Calculations on the band of the C-O stretch of CO bonded to Ru (the lower in wavenumber of 2 such; one mode per cell) at the reacting site after the step Ru(dmbd)(CO)3 → Ru(dmbd)(CO)2* + CO (dmbd = 2,3-dimethylbutadiene) on β-Si3N4(0001) with 6.0 NH2 and 6.0 NH per nm² (1.5 nm² cell) with rev-vdW-DF2 (remark: such values missed their lab check in r2SCAN+rVV10; the product may have lower forms) yield a harmonic wavenumber of 1890 cm-1.
Calculations on an O vacancy with added F (charge +1; 6.3 Å into the amorphous InGaZnO4 from the interface; nearest its centre are F at 0.0 Å, Ga at 2.0 Å and Zn at 2.2 Å) in a stack of amorphous Al2O3 on amorphous InGaZnO4 with PBEsol on HSE06 geometries (remark: atoms' shifts narrowly missed their lab check; one small model of the interface) yield an initial-state Ga 2p binding-energy shift caused by the defect (one atom 2.0 Å from the defect's centre) of 0.44 eV, an initial-state Zn 2p binding-energy shift caused by the defect (one atom 2.2 Å from the defect's centre) of 0.43 eV, an initial-state In 3d binding-energy shift caused by the defect (one atom 2.3 Å from the defect's centre) of 0.40 eV, an initial-state Ga 2p binding-energy shift caused by the defect (one atom 2.5 Å from the defect's centre) of 0.44 eV, an initial-state O 1s binding-energy shift caused by the defect (one atom 2.6 Å from the defect's centre, the lower in value of 2 sorts there) of 0.23 eV and an initial-state O 1s binding-energy shift caused by the defect (one atom 2.6 Å from the defect's centre, the higher in value of 2 sorts there) of 0.51 eV.
With HSE06 at r²SCAN's lattice, we obtain for P on Ge's site next to a vacancy of Ge in α-quartz GeO2 (P3121) (charge -1, C1 symmetry, local vibrational mode: the highest of 6 found about its light atoms, mainly a stretch of O-P) (remark: its lab check passed, but had no case like this; further local modes may be missing) a harmonic wavenumber of 1310 cm-1.
Calculations on the intermediate complex on the reactant side of the transition state for the gas-phase insertion TiI4 + SiHCl → Ti(SiHClI)I3 (singlet) with r²SCAN-D4//ωB97X-D3(BJ) (remark: not checked against measurements) yield an enthalpy at 298 K relative to the separated reactants of -79.0 kJ/mol.